DFT results

Crystal; Space group; System; Theory; Total magnetic moment per atom [Bohr magnetons per atom]
Sr₂Fe₂BiSbN; Cm; same cell size and shape as Sr₂Fe₂BiAsN; HSE; 0.1